According to optB88-vdW, the point defect Sb_Nb in 1T-niobium(IV) selenide (1/9 substitution) has a density of states within about 0.4 eV of the Fermi level of 0.504 states/eV per atom.